Calculated properties

With PBEsol + Boltzmann transport with a constant mean free path, we obtain for CoGa3 (No. 136) (r2SCAN-relaxed structure) (remark: the same calculation in r2SCAN missed its lab check; the mean Hall coefficient's sign depends on the scattering that is assumed) an ordinary Hall coefficient for B ∥ a and ωcτ ≪ 1 at 295 K (RH < 0 for electrons) of 7.52 ×10⁻¹⁰ m³/C, a 295 K low-field ordinary Hall coefficient (B along c, electrons negative, holes positive) of -14.0 ×10⁻¹⁰ m³/C and an ordinary RH at 295 K (low-field limit, directional average, negative if electron-like) of 0.333 ×10⁻¹⁰ m³/C. With r2SCAN+rVV10, we obtain for the reaction H(g) + H* → H2(g) (abstraction by a radical) at a surface Si atom on hydrogen-terminated Si(001)-2×1 surface with one germanium atom just beneath the reaction site (surface supercell of 2.36 nm²) a zero-point energy correction to the reaction energy from the separated reactants to the separated products of 0.06 eV. Calculations on an m-HfO2 (-111) slab in vacuum (P21/c, 6 cation layers) (In-doped at the slab center, 2 In on Hf sites and 1 oxygen vacancy per 44 Å², unpassivated) with one-shot HSE06 on r2SCAN+rVV10 orbitals and geometries (remark: not checked against measurements) yield a solution energy (taking up bixbyite In2O3 and giving off monoclinic HfO2) of 1.011 eV per In. Calculations on the etch step (*Ge)(*GeH)2GeH + HBr(g) → (*Ge)(*GeH)GeHBr + *GeH2 (HBr breaking the Ge-Ge chain bond) on Ge(110), with one H on each top Ge atom (1.36 nm² cell) with transition-state theory on HSE06-D3(BJ)//r2SCAN+rVV10 (remark: r2SCAN+rVV10 missed its lab check on barriers) yield a log₁₀[r(1 Torr, 25 °C)/s⁻¹] for reaction from the gas phase (r per free site) of -23.3, a log₁₀[r(1 Torr, 250 °C)/s⁻¹] for reaction from the gas phase (r per free site) of -11.9, a log₁₀[r(1 Torr, 600 °C)/s⁻¹] for reaction from the gas phase (r per free site) of -5.7, a log10 of the elementary-step rate constant in s⁻¹ from the adsorbed state at T = 25 °C of -17.2 and a log10 of the elementary-step rate constant in s⁻¹ from the adsorbed state at T = 250 °C of -4.5. Calculations on an F atom (in C2F3O2; bonded to C; one of 3 alike) of reacted CF3COOH (split into C2F3O2 (on Si) and H (on O)) on dried amorphous SiO2 substrate with exposed, strained silicon sites and 1.4 × 10¹⁴ free OH groups per cm² (surface coverage 0.69 nm⁻²) with r2SCAN ΔSCF on r2SCAN+rVV10 geometries (remark: its lab check passed, but had no case like this; one small patch, and a learned potential made the glass; the surface is metastable, as it has a lower form; other products may be lower) yield a F 1s core-level binding energy (CLBE, from the surface's pre-adsorption vacuum level, aligned to one measured peak) of 694.17 eV. With RPBE//rev-vdW-DF2, we obtain for *Mo(NH2)(HI)I → *Mo(NH2)I + *HI on β-Mo2N(001) (Mo/N-terminated) an Ea from the adsorbed reactant of 0.39 eV. Calculations on an ordered monolayer of the phosphonic acid C4H11O3P (R-PO(OH)2 → RPO3H* + ½ H2, R = butyl) on clean copper (100) surface (surface density 5.26 molecules per nm², 2 in each cell) with optB88-vdW on rev-vdW-DF2 geometries (remark: this kind of calculation missed its lab check; such changes were mostly too negative; noisy by about 0.05 eV; a proton has passed between the heads, so the equation gives their average form) yield an overlayer-induced change in work function ΔW of -0.83 eV. Calculations on a Ga atom (with a share of the trapped electrons; neighbours O at 1.87, 1.89 and 1.94 Å; nearest metal Ga at 2.48 Å; 1.52 Å from the defect) at an O vacancy holding one H (charge -1; as H on metal; the missing O was bonded to 1 In and 2 Ga; nearest metals Ga at 1.5 Å, Ga at 1.7 Å, In at 2.7 Å, Zn at 3.1 Å and In at 3.5 Å) in amorphous oxide with a metal composition of In:Ga:Zn = 1:3:2 with HSE06 ΔSCF on r2SCAN geometries (remark: not checked against measurements; a learned potential made the glass; metals trap two of the electrons, and in HSE06 such forms are almost never as stable as charge +1; without the cell's charged background, about 0.2 eV higher per unit of positive charge) yield a Ga 2p BE shift vs. mean Ga BE of the defect-free film of -0.45 eV. With r2SCAN with semicore states, we obtain for an O atom (bonded to 2 Ga and 1 Zn at 1.85 to 1.91 Å) in InGaZnO4 (amorphous, low density, 4.75 g/cm³) (melt-quench model no. 2, without defects) (remark: such values missed their lab check; a learned potential made the glass) a C_Q(¹⁷O) of 5.54 MHz. Calculations on CH3NH adsorbate on the silicon-terminated (112) face of tetragonal-phase MoSi2 with rev-vdW-DF2 (remark: this method missed its lab check) yield a formation energy referenced to gas-phase CH4, NH3 and H2 of -0.15 eV. With r2SCAN, we obtain for an interstitial N2 molecule in amorphous In-Ga-Zn oxide (In:Ga:Zn = 1:2:1) (charge 0, as an N2 molecule, with N bonded to no metal, and N bonded to no metal) (remark: a learned potential made the glass) a N–N bond distance of 1.094 Å, a highest local vibrational mode frequency of the defect (harmonic, frozen host) of 2392 1/cm and an average Bader charge of those N atoms of -0.03 e. Calculations on C2H2 adsorbed on Al-terminated Al3Ta(110) with rev-vdW-DF2 (remark: this method missed its lab check on binding energies) yield a ΔG of adsorption at 200 °C and a pressure of 10 Pa, harmonic adsorbate model of -0.53 eV, a ΔG of adsorption at 300 °C and a pressure of 10 Pa, harmonic adsorbate model of -0.27 eV and a ΔG of adsorption at 400 °C and a pressure of 10 Pa, harmonic adsorbate model of -0.01 eV.